Simulation summary

Q: What does SevenNet-0 (machine-learned potential) give for CoCu3Al (I4mm) (remark: doubtful: it relaxed to a cell whose proportions differ from the given one's by over 8%)?
A: The elastic constant C44 is 62.30 GPa, the Poisson's ratio (Hill average) is 0.368, the longitudinal speed of sound in a polycrystal is 5.198 km/s, the transverse speed of sound in a polycrystal is 2.376 km/s and the elastic Debye temperature is 347.2 K.

Task: estimate the vdW-DF3-opt1 result for KTlTe2 (I4/mcm).
Answer: elastic constant C44 14.07 GPa, Poisson's ratio (Hill average) 0.231, longitudinal speed of sound in a polycrystal 2.517 km/s, transverse speed of sound in a polycrystal 1.489 km/s and elastic Debye temperature 152.7 K